Computed values

Hf₃OsCu₂ [P4/mmm], (110) surface by r2SCAN meta-GGA → work function φ 4.16 eV
Ti₃CO [C2/c], (331̄) surface by r2SCAN meta-GGA → work function φ 3.28 eV
ZrNb2Fe9 [R-3m], (11-26) surface by r2SCAN meta-GGA → work function φ 4.20 eV
CePt₂Be₂N [I4/mmm], (112) surface by DFT (PBEsol) → work function φ 4.15 eV
CaAg2Ga [Pnma], (001) surface by r2SCAN meta-GGA → work function φ 3.38 eV
ScCo₃C [Pm3̄m], (110) surface by r2SCAN meta-GGA → work function φ 3.96 eV
Sc2Zr3N4 [C2/m], (20-3) surface by r2SCAN meta-GGA → work function φ 2.68 eV
YPt2Al [P63/mmc], (10-13) surface by r2SCAN meta-GGA → work function φ 3.85 eV
CaRh₃ [C2/m], (111̄) surface by r2SCAN meta-GGA → work function φ 4.01 eV
Er₂GaAl₃ [R3̄m], (011̄5) surface by r2SCAN meta-GGA → work function φ 3.69 eV
L21 Co₂MnGe, (331) surface by RPBE → work function φ 4.16 eV
Nb5C2 [C2/c], (001) surface by r2SCAN meta-GGA → work function φ 3.42 eV
NbO₂ [P2₁/c], (011) surface by r2SCAN meta-GGA → work function φ 3.66 eV
BaAu₂Bi₂ [P2₁/m], (102) surface by r2SCAN+rVV10 → work function φ 3.85 eV
Mg₅Pd₃ [I4/mcm], (112) surface by r2SCAN+rVV10 → work function φ 3.57 eV
La₅Sb₄I [Immm], (010) surface by r2SCAN+rVV10 → work function φ 3.06 eV
Ni₃B [Pnma], (011) surface, spin polarisation off by DFT-LDA → work function φ 5.19 eV
ScPtSi₂ [Pnma], (100) surface by r2SCAN meta-GGA → work function φ 4.51 eV
CaLaGe₃ [Cmcm], (150) surface by r2SCAN meta-GGA → work function φ 3.05 eV
NbPd₆In [P4/mmm], (113) surface by r2SCAN meta-GGA → work function φ 4.63 eV
SrCu₃Si₂ [C2/m], (001) surface by r2SCAN meta-GGA → work function φ 1.99 eV
ScCoC₂ [P4/nmm], (211) surface, spin polarisation off by r2SCAN meta-GGA → work function φ 3.78 eV
VRh2Be [Fm-3m], (110) surface by r2SCAN meta-GGA → work function φ 4.59 eV
SrPd₂Pt₃ [P6/mmm], (112̄1) surface by r2SCAN meta-GGA → work function φ 4.47 eV